Simulation summary

With PET-OMAD-S+D3(BJ) (machine-learned potential), we obtain for a neutral Se vacancy (site 4 of 6) in BiSb5Se6Te3 (P1) (30-atom cell, from the pure elements) a defect formation enthalpy ΔHf of 1.31 eV.
With hybrid DFT (HSE06), we obtain for neutral antisite Ca on the Ba sublattice in orthorhombic BaCaSn2O6 (Pmn21, #31) (40 atoms per supercell, pure elements as reference) a defect formation enthalpy ΔHf of -0.17 eV.
With PET-OMAD-S (machine-learned potential), we obtain for a neutral La vacancy in tetragonal La2Rh4AgSb3 (P-4m2, #115) (30 atoms per supercell, pure elements as reference) (remark: doubtful: it relaxed to a cell whose proportions differ from the given one's by over 8%) a defect formation enthalpy ΔHf of 4.00 eV.
Calculations on a neutral B interstitial in monoclinic Y6BiSe5 (C2/m, #12) (36 atoms per supercell, pure elements as reference) with r2SCAN+SOC (remark: doubtful: it includes the strain energy of another functional's geometry) yield a defect formation enthalpy ΔHf of 2.69 eV.
With DFT (r2SCAN), we obtain for a neutral Ni vacancy (next to 3 Co and 9 Ni) in CoNi4 (R-3m) (35-atom cell, Co-rich) (remark: doubtful: it includes the strain energy of another functional's geometry) a defect formation enthalpy ΔHf of 1.59 eV.
With DFT (r2SCAN), we obtain for the neutral Au self-interstitial in orthorhombic CaAu2 (Imma, #74) (supercell size: 24 atoms, chemical potential limit: Ca-rich) a defect formation enthalpy ΔHf of 1.77 eV.
Calculations on a neutral Se vacancy (site 3 of 6) in monoclinic In7GaTe2Se6 (Pm, #6) (32 atoms per supercell, pure elements as reference) with PBEsol+D3(BJ) (remark: doubtful: it includes the strain energy of another functional's geometry) yield a defect formation enthalpy ΔHf of 2.76 eV.
With MACE-MPA-0+D3(BJ) (machine-learned potential), we obtain for a neutral Ga vacancy (next to 1 In and 3 Se) in trigonal InGa2TeSe2 (P3m1, #156) (48 atoms per supercell, pure elements as reference) a defect formation enthalpy ΔHf of 1.67 eV.